Compound & Space group & Theory & Theoretical band gap [eV] \\
\hline
NbRu2 & No. 71 & DFT-PBEsol & 0.00 \\
HfZr2PtS8 & No. 12 & LC-ωPBE & 5.63 \\